rVV10 run on C20H14N2S6 (P21/c) finished: calculated VBM–CBM gap = 0.77 eV
r2SCAN+D3(BJ) run on epsilon-dititanium nitride (P42/mnm), -3% strain applied along the [001] axis finished: calculated VBM–CBM gap = 0.00 eV
HSE run on ordered Cd0.75Hg0.25Te (Fmm2) finished: calculated VBM–CBM gap = 1.09 eV [measured: Cd0.75Hg0.25Te (alloy, F-43m): optical gap 1.03 eV (film, electrodeposited, annealed at 300 C, optical absorption)]
SCAN+rVV10 run on GeSi12C (R3m) finished: calculated VBM–CBM gap = 0.00 eV
QSGW run on pyrite-type GeN2 (Pa-3), +1% (001) biaxial strain finished: calculated VBM–CBM gap = 4.44 eV
PBEsol+SOC run on NbCr3Al2C2 (P3m1), -2% biaxial strain in the (0001) plane finished: calculated VBM–CBM gap = 0.00 eV
r²SCAN run on Li2Ga3AlIn2 (Immm), on the lattice of Zn2Ga3AlIn2 finished: calculated VBM–CBM gap = 0.00 eV
optB88-vdW+U run on Sr2Cu2O5 (Pbam), +2.4% strain applied along the [100] axis finished: calculated VBM–CBM gap = 0.00 eV
PBE0@PBE run on ordered ZnS0.5Se0.5 (P-4m2) finished: calculated VBM–CBM gap = 3.49 eV
DD-RSH-CAM run on BaGa2In2O7 (R32) finished: calculated VBM–CBM gap = 5.01 eV
HSE12s run on YLa2O4Cl (P4/mmm) finished: calculated VBM–CBM gap = 4.00 eV
r²SCAN run on Fe4Co4PtNi (Amm2) finished: calculated VBM–CBM gap = 0.00 eV
r²SCAN run on Pb3ZnS3Se (R3m) finished: calculated VBM–CBM gap = 0.28 eV
TPSS run on WNi3 (P4/mmm) finished: calculated VBM–CBM gap = 0.00 eV
HSE06+D3 run on C2HgN2Se2 (P21/c), -3% strain applied along the [010] axis finished: calculated VBM–CBM gap = 3.17 eV
DFT-LDA run on SrCa4MgS6 (C2/m) finished: calculated VBM–CBM gap = 2.28 eV